With ωB97M-V//r2SCAN+rVV10, we obtain for a neutral C atom on Si's site in H-covered Si(110) (1.25 nm² cell) (remark: r2SCAN+rVV10 missed its lab check) a ΔE_seg from layer 6 to the surface layer, negative when the atom prefers the surface layer of -1.23 eV, a ΔE_seg from layer 6 to layer 2, negative when the atom prefers layer 2 of -0.49 eV, a subsurface segregation energy from layer 6 to layer 3, negative if favored of -0.12 eV and a fourth-layer segregation energy, referenced to the sixth layer, negative if favourable of -0.04 eV.
With r2SCAN+rVV10, we obtain for a neutral Y atom on Ga's site in bare GaN(101̄0) surface (1.32 nm² cell) (remark: this method missed its lab check) a ΔE_seg from layer 6 to the surface layer, negative when the atom prefers the surface layer of -1.61 eV, a ΔE_seg from layer 6 to layer 2, negative when the atom prefers layer 2 of -0.28 eV, a subsurface segregation energy from layer 6 to layer 3, negative if favored of -0.33 eV and a fourth-layer segregation energy, referenced to the sixth layer, negative if favourable of -0.04 eV.
Calculations on a neutral Sb atom on Si's site in Si(110):Cl (1.25 nm² cell) with rev-vdW-DF2//r2SCAN+rVV10 (remark: r2SCAN+rVV10 missed its lab check; includes the strain of a crowded layer) yield a ΔE_seg from layer 6 to the surface layer, negative when the atom prefers the surface layer of -0.11 eV, a ΔE_seg from layer 6 to layer 2, negative when the atom prefers layer 2 of 0.04 eV, a subsurface segregation energy from layer 6 to layer 3, negative if favored of -0.02 eV, a fourth-layer segregation energy, referenced to the sixth layer, negative if favourable of -0.05 eV and a segregation energy from the sixth atomic layer to the top atomic layer, with that site's Cl gone to the gas as ½ Cl2 (negative if favourable) of 0.05 eV.